- hydroxylated α-cristobalite SiO$_2$(101) (single silanols, 4.9 OH/nm²), O atom (in a molecule with no bond to the surface; bonded to C and Si; accepting an H bond from O; one of 3 alike) of intact adsorbed Si(nPr)(OMe)3, at a coverage of 0.61/nm²: r2SCAN+rVV10 r(O-C) 1.44 Å, r(O-Si) 1.64 Å, H···A distance as acceptor A in O–H···A 1.77 Å, z coordinate relative to the highest non-hydrogen atom of the slab without adsorbate 1.2 Å